Crystal, Space group, System, Theory, Remark, Result
monoclinic ZnGaInO₄, "P2/m, #10", "complex of a vacancy on the oxygen sublattice and an aluminum-for-gallium substitution, Ga and Zn ordered in rows, charge +2, C1 symmetry, local vibrational mode: the 3rd highest of 4, mostly of atoms other than the defect's Al", HSE06 at r2SCAN's lattice, "its lab check passed, but had no case like this; the structure may be metastable in r2SCAN; may lie within the host's longitudinal optical band", harmonic wavenumber 734 cm-1
otherwise hydrogen-saturated 2×1 silicon (001) surface, -, "band of the bend of GeH bonded to Ge and two Si (the lower in wavenumber of 2 such; one mode per cell) at the reacting site after the step H2O(g) → OH* + H* (at the two atoms of one dimer (bare Ge and bare Ge)), 2.4 nm² cell", r2SCAN+rVV10, the product may have lower forms, harmonic wavenumber 535 cm-1; harmonic wavenumber with D in place of H 383 cm-1
β-Si3N4(0001) with 6.0 NH2 and 6.0 NH per nm², -, "band of the N-H stretch of hydrogen-bonded NH2 bonded to two Si (the lower in wavenumber of 2 such; one mode per cell) at the reacting site before the step N-MoF5* + N2H4 → N-MoF4(NHNH2)* + HF (earlier: MoF6 binds at N-H and loses F as HF; one surface proton had also moved), 1.5 nm² cell", r2SCAN+rVV10, such values missed their lab check in r2SCAN+rVV10, harmonic wavenumber 2935 cm-1; harmonic wavenumber with D in place of H 2145 cm-1
gaseous PdOBr, -, name: bromooxopalladium, ωB97X-D3(BJ), -, harmonic wavenumber (mode 1 of 4 in ascending order) 97 cm-1; harmonic wavenumber (mode 2 of 4 in ascending order) 97 cm-1; harmonic wavenumber (mode 3 of 4 in ascending order) 276 cm-1; harmonic wavenumber (mode 4 of 4 in ascending order) 737 cm-1
hydroxylated m-HfO₂(1̄11) with 2.3 terminal and 2.3 bridging OH groups per nm², -, "band of the bend of OH bonded to Hf and Zn (the higher in wavenumber of 2 such; one mode per cell) at the reacting site after the step O-H* + ZnEt2 → O-ZnEt* + C2H6, 1.3 nm² cell", DFT-PBEsol, such values missed their lab check in r2SCAN+rVV10; the product may have lower forms, harmonic wavenumber 860 cm-1
α-quartz SiO2, P3221, "C on Si's site next to interstitial H, charge +1, C1 symmetry, local vibrational mode: the 3rd highest of 6", HSE06 at r2SCAN's lattice, "its lab check passed, but had no case like this", harmonic wavenumber 1548 cm-1
H-terminated 4H-SiC(0001̄) (one H per surface C atom), -, "band of the bend of CH bonded to three Si (mixed with the antisymmetric Si-C stretch of CH bonded to three Si; 11 modes per cell), 1.0 nm² cell", rev-vdW-DF2, -, harmonic wavenumber (intensity-weighted mean) 867 cm-1
bare AlN(10-10), -, "band of the antisymmetric deformation of CH3 bonded to Si (mixed with the antisymmetric deformation of CH3 bonded to Al and Si; 4 modes per cell) at the reacting site after the step SiMe3(NMe2) → SiMe3* + NMe2*, 0.9 nm² cell", DFT-PBEsol, the product may have lower forms, harmonic wavenumber (intensity-weighted mean) 1371 cm-1